1. AgLuPo₂ in P3m1: HSE06 net magnetization 0.00 μ_B/atom
2. HgCu₂Lu₂Se₅ in R3m: HSE06 net magnetization 0.00 μ_B/atom
3. SnNbRh₂ in I4/mmm: r2SCAN (remark: the magnetic order is undecided) net magnetization 0.14 μ_B/atom
4. Pd₃Nb₂Se₈ in Pbam: r2SCAN net magnetization 0.00 μ_B/atom
5. AuCsO in Cmcm: r²SCAN+rVV10 net magnetization 0.00 μ_B/atom
6. IrRhNaAs₂ in I4̄m2: r2SCAN net magnetization 0.00 μ_B/atom
7. Cu₁₀Li₄Na₃ in P4/mmm: r2SCAN net magnetization 0.00 μ_B/atom
8. CuSr₂LiN₂ in C2/m: r²SCAN+rVV10 net magnetization 0.00 μ_B/atom
9. Zr2PbC in P63/mmc: r²SCAN+rVV10 net magnetization 0.00 μ_B/atom
10. CaPb3F8 in I4/mmm: r2SCAN net magnetization 0.00 μ_B/atom
11. SnBa₄Te₅ in Imm2: r2SCAN net magnetization 0.00 μ_B/atom
12. Cu₄₂Ba₅P₁₀ in Pmm2: r2SCAN net magnetization 0.00 μ_B/atom
13. SrGeAs₂ in I4̄2d: r²SCAN+rVV10 net magnetization 0.00 μ_B/atom
14. scandium oxyfluoride in C2/m: HSE06 net magnetization 0.00 μ_B/atom
15. Ga₂ZnAs₂PH₃S in Cmc2₁: HSE06 net magnetization 0.00 μ_B/atom
16. NH₄In₂I₃ in P3m1: r2SCAN net magnetization 0.00 μ_B/atom
17. SnRuPa in Pnma: PBEsol net magnetization 0.00 μ_B/atom
18. Ti₃O₄F₄ in Cmmm: r2SCAN net magnetization 0.00 μ_B/atom
19. BaK₄P₂Se in I4/mcm: r²SCAN+rVV10 net magnetization 0.00 μ_B/atom
20. magnesium molybdate in P4̄3m: r2SCAN net magnetization 0.00 μ_B/atom
21. NiNaTe in P4/nmm: r²SCAN+rVV10 net magnetization 0.00 μ_B/atom
22. IrTcTaSc in F4̄3m: r2SCAN net magnetization 0.00 μ_B/atom
23. Ga₆Ti₂SiC in R3̄m: PBEsol net magnetization 0.00 μ_B/atom
24. Al₂LaSi₂ in P3̄m1: PBEsol net magnetization 0.00 μ_B/atom